Calculated properties

Pd3Zn2Sr [P6/mmm, No. 191] was studied in DFT (LDA) (remark: doubtful: it includes the strain energy of another functional's geometry), where its energy of mixing from SrZn5 and SrPd5 in the P6/mmm structure equals -355.7 meV/atom.